Computed values

ordered W$_{0.25}$Mo$_{0.75}$Te$_{2}$ in #187, neutral tellurium vacancy defect (VTe) (site 4 of 4), 36-atom simulation cell
functional: HSE06@PBE
computed widest band gap in the vicinity of the Fermi level: 0.979 eV
computed energy gap between occupied and unoccupied states: 0.979 eV
net spin magnetic moment per cell: 2 μB
maximum atom-resolved spin moment: 0.595 μB

ordered AlP$_{0.6}$Sb$_{0.4}$ in #119, zinc substitutional on aluminum (ZnAl) (site 2 of 3), dopant: Zn, 4%
functional: HSEsol
computed widest band gap in the vicinity of the Fermi level: 1.201 eV
computed energy gap between occupied and unoccupied states: 0.000 eV
net spin magnetic moment per cell: 1 μB
maximum atom-resolved spin moment: 0.041 μB

ordered Na$_{0.5}$Li$_{0.5}$TaO$_{3}$ in #146, neutral lithium vacancy defect (VLi), 40-atom simulation cell
functional: GGA-PBE
computed widest band gap in the vicinity of the Fermi level: 3.058 eV
computed energy gap between occupied and unoccupied states: 0.000 eV

ScAlSe3 in P3m1, tin dopant on an aluminum site (SnAl), 1 in 7
functional: rev-vdW-DF2
computed widest band gap in the vicinity of the Fermi level: 1.054 eV
computed energy gap between occupied and unoccupied states: 0.021 eV

ordered PbZr$_{0.5}$Ti$_{0.5}$O$_{3}$ in #6, neutral lead vacancy defect (VPb), 30-atom simulation cell
functional: HSEsol
remark: doubtful
computed widest band gap in the vicinity of the Fermi level: 2.058 eV

BaPbS2O8 in Pmc21, neutral O vacancy (site 6 of 6), 24-atom cell
functional: PBE0@PBE
computed widest band gap in the vicinity of the Fermi level: 5.260 eV
computed energy gap between occupied and unoccupied states: 5.260 eV

AlSb in #156, biaxially strained by +1% in the (0001) plane
functional: HSEsol
computed widest band gap in the vicinity of the Fermi level: 1.461 eV
computed energy gap between occupied and unoccupied states: 1.461 eV
observed: unstrained AlSb (sphalerite, F-43m): band gap = 1.6 eV (298 K)

W3MoTe8 in P-6m2, As substituting for Te (site 1 of 4), 4.17% As
functional: GGA-PBEsol
computed widest band gap in the vicinity of the Fermi level: 0.325 eV
computed energy gap between occupied and unoccupied states: 0.000 eV

inverse spinel Cd$_{2}$SnO$_{4}$ in #74
functional: GGA-PBE
computed widest band gap in the vicinity of the Fermi level: 0.213 eV
computed energy gap between occupied and unoccupied states: 0.213 eV

LaScNb2O8 in I-4, neutral Cu interstitial, 24-atom cell
functional: r2SCANh
computed widest band gap in the vicinity of the Fermi level: 1.860 eV
computed energy gap between occupied and unoccupied states: 1.169 eV
net spin magnetic moment per cell: 1 μB
maximum atom-resolved spin moment: 0.584 μB

InAl$_{5}$N$_{6}$ in #146, neutral aluminum vacancy defect (VAl) (site 2 of 3), 24-atom simulation cell
functional: r²SCAN
computed widest band gap in the vicinity of the Fermi level: 1.765 eV
computed energy gap between occupied and unoccupied states: 0.399 eV

wurtzite AlP
functional: DFT-LDA
computed widest band gap in the vicinity of the Fermi level: 1.861 eV
computed energy gap between occupied and unoccupied states: 1.861 eV
observed: AlP (adamantine, F-43m): band gap = 2.41 eV (300 K)

In$_{3}$Al$_{3}$AsSb$_{5}$ in #25
functional: HSE06+D3(BJ)-ATM
computed widest band gap in the vicinity of the Fermi level: 1.021 eV
computed energy gap between occupied and unoccupied states: 1.021 eV

Mg2C2O3Se3 in C2, F substituting for O (3-fold site), 1 in 9
functional: HSE06@PBE
remark: doubtful
computed widest band gap in the vicinity of the Fermi level: 1.964 eV

ordered Zr$_{0.5}$Hf$_{0.5}$O$_{2}$ in #115, neutral hafnium vacancy defect (VHf), 24-atom simulation cell
functional: HSE06@PBE
computed widest band gap in the vicinity of the Fermi level: 3.219 eV
computed energy gap between occupied and unoccupied states: 1.469 eV
net spin magnetic moment per cell: 4 μB
maximum atom-resolved spin moment: 0.410 μB

ordered AlSe$_{0.75}$S$_{0.25}$ in #156, arsenic substitutional on sulfur (AsS), substitution level 1/4
functional: HSE03
computed widest band gap in the vicinity of the Fermi level: 1.057 eV
computed energy gap between occupied and unoccupied states: 0.000 eV
maximum atom-resolved spin moment: 0.213 μB

ordered Mg$_{0.4}$Zn$_{0.6}$S in #160, indium substitutional on magnesium (InMg) (site 2 of 2), substitution level 1/8
functional: GGA-PBEsol
remark: doubtful: the moment doesn't fit the electron count, so bands are partly filled on this k-mesh
computed widest band gap in the vicinity of the Fermi level: 1.791 eV
computed energy gap between occupied and unoccupied states: 0.000 eV

TiSiC2 in Cm, As substituting for C (site 3 of 10), 1 in 20
functional: r²SCAN
computed widest band gap in the vicinity of the Fermi level: 0.481 eV
computed energy gap between occupied and unoccupied states: 0.261 eV

Ga3Al4P2As5 in Cm
functional: revPBE
computed widest band gap in the vicinity of the Fermi level: 1.500 eV
computed energy gap between occupied and unoccupied states: 1.500 eV

K$_{2}$PtC$_{2}$ in #164
functional: WC
computed widest band gap in the vicinity of the Fermi level: 0.879 eV
computed energy gap between occupied and unoccupied states: 0.879 eV

ordered Sc$_{0.125}$Ga$_{0.5}$Al$_{0.375}$N in #6
functional: PBE0
computed widest band gap in the vicinity of the Fermi level: 4.744 eV
computed energy gap between occupied and unoccupied states: 4.744 eV

ordered In$_{0.4}$Al$_{0.6}$Sb in #8
functional: GGA-PBEsol
computed widest band gap in the vicinity of the Fermi level: 0.298 eV
computed energy gap between occupied and unoccupied states: 0.298 eV

ScSbSeTe$_{2}$, 2D form
functional: r²SCAN
computed widest band gap in the vicinity of the Fermi level: 1.226 eV
computed energy gap between occupied and unoccupied states: 1.226 eV

HfSnGe$_{2}$O$_{8}$ in #82
functional: GGA-PBE
computed widest band gap in the vicinity of the Fermi level: 2.196 eV
computed energy gap between occupied and unoccupied states: 2.196 eV